M05-2X gives Be3ZnSe4 (P-43m) a theoretical Eg of 5.70 eV.

DFT (r2SCAN) predicts that FeCo₂Pb (Fm3̄m, no. 225) (in the FeCo₂Ge lattice) (remark: without LO-TO splitting) has a maximum zone-center phonon frequency (no LO-TO splitting) of 291 cm⁻¹.

HSE06+D3(BJ) gives MoBr₆ (P3̄1m, no. 162) (3 GPa) a volume per atom of 24.6 Å³ per atom.

DFT (PBEsol) predicts that SrPdGe3 (I4mm) (at 5 GPa) has a min. optical phonon freq. at Γ (imag. as negative) of 97.52 cm⁻¹.

DFT (r2SCAN) gives HgZnSTe (I2₁2₁2₁, no. 24) ([001] axis strained uniaxially by +0.75%) a volume per atom of 26.9 Å³ per atom.

HSE06+D3(BJ) gives AlInSi₂S₆ (Cm, no. 8) ([100] axis strained uniaxially by +1.2%) a volume per atom of 20.1 Å³ per atom.

AM05 predicts that NaAlPH (P6₃mc, no. 186) (7.5 GPa) has an ε∞ (isotropic average) of 6.204, a direction-averaged n(0) of 2.491 and an optical anisotropy Δn (ne − no) of -0.376.

r2SCAN+D3(BJ)-ATM+SOC gives Bi2Te3-type In₂Te₃ (R3̄m, no. 166) ([112̄0] axis strained uniaxially by +3%) a D(E) averaged from about 0.2 eV below to about 0.2 eV above EF of 0.249 states/eV per atom.

DFT (r2SCAN) predicts that ScMg₂ (Cmcm, no. 63) (remark: without LO-TO splitting) has a maximum zone-center phonon frequency (no LO-TO splitting) of 265 cm⁻¹.

DFT (PBEsol) predicts that Pt₂AuMg₃ (P4/mmm, no. 123) (3 GPa) has a D(E) averaged from about 0.2 eV below to about 0.2 eV above EF of 0.238 states/eV per atom.

DFT (PBEsol) predicts that Ru₂Al₂Ge (P3̄m1, no. 164) has a min. optical phonon freq. at Γ (imag. as negative) of 102.0 cm⁻¹.

hybrid DFT (HSE06) gives Ti₃NiPd₂Ge₃ (Amm2, no. 38) ([100] axis strained uniaxially by +4.5%) a theoretical Eg of 0.00 eV.

hybrid DFT (HSE06) gives La₂InNiB₂N₂ (P4̄m2, no. 115) (remark: without LO-TO splitting) a maximum zone-center phonon frequency (no LO-TO splitting) of 1090 cm⁻¹.

DFT (PBEsol) predicts that MoPt₃Cu₂ (P4/mmm, no. 123) has a volume per atom of 13.8 Å³ per atom.

SevenNet-l3i5 (machine-learned potential) predicts that SrTaNO₂ (P4mm, no. 99) has a ΔEf of -2.36 eV atom⁻¹.

hybrid DFT (HSE06) gives YZrSn₄ (F4̄3m, no. 216) a ΔEf of 0.06 eV atom⁻¹.

GW (G0W0 from PBEsol) predicts that MgHg₂Be₂S₅ (Imm2, no. 44) has a theoretical Eg of 1.58 eV.

hybrid DFT (HSE06) gives BaAg₂O₂ (I4₁/amd, no. 141) a highest Γ-point phonon frequency of the simulation cell of 518.1 cm⁻¹.

PET-MAD-S 1.6 (machine-learned potential) predicts that ordered Sn₀.₁Ge₀.₃Si₀.₆ (I4̄m2, no. 119) ([110] axis strained uniaxially by -2%) (remark: without LO-TO splitting) has a maximum zone-center phonon frequency (no LO-TO splitting) of 478 cm⁻¹.

DFT (r2SCAN) predicts that Zn₃SeTeS (Cc, no. 9) has an average electron effective mass of 0.14 m₀.

DFT (PBEsol) gives InGaAlVAs₄ (Pm, no. 6) (under uniaxial strain of +2.4% in the [100] direction, other dimensions fixed) a net spin moment of 0.25 μ_B/atom.

DFT (r2SCAN) predicts that YZnSn₂ (P4/nmm, no. 129) (under biaxial strain of +0.5% in the (001) plane) has a volume per atom of 23.4 Å³ per atom.

hybrid DFT (HSE06) predicts that BeHF (I2₁2₁2₁, no. 24) (under biaxial strain of -1% in the (100) plane) has a theoretical lowest direct bandgap of 7.950 eV.

DFT (PBEsol) predicts that ordered Si₁.₅Ge₁.₅N₄ (R3̄m, no. 166) (in the Zr₃Si₃N₈ lattice) has a min. optical phonon freq. at Γ (imag. as negative) of 161.8 cm⁻¹.